Q: What does PBE+D3(BJ) give for a two-dimensional structure of S1 Se1 Sn1 (C2/m, #12) (3 monolayers)?
A: The hole effective mass mh* harmonically averaged over directions is 0.742 m0.

Q: What does PBEsol give for Al4 As1 O16 P3 (I-4, #82) (remark: doubtful)?
A: The hole effective mass mh* harmonically averaged over directions is 6.721 m0.